At the HSE level, Si₅Ge₃ (P4̄3m) (remark: doubtful: it includes the strain energy of another functional's geometry) shows a ΔH_mix from the Fd3̄m end members Ge and Si of 14.91 meV/atom.
According to PET-OMat-S (machine-learned potential), Si₇Ge (P4̄3m) has a ΔH_mix from the Fd3̄m end members Ge and Si of 7.974 meV/atom.